Computed values

PBEsol predicts that Heusler LiPd2Ge has a density of states N(E) averaged over approximately EF ± 0.2 eV of 0.447 states/eV per atom and an average Fermi velocity of 7.151 10⁵ m/s. LDA predicts that Sc2Y [I4/mmm, no. 139] has a density of states N(E) averaged over approximately EF ± 0.2 eV of 1.603 states/eV per atom and an average Fermi velocity of 2.685 10⁵ m/s.